DFT results

Calculations on Au2 Co1 Ru1 (space group I-4m2) with OFR2 yield a formation enthalpy of 0.37 eV per atom.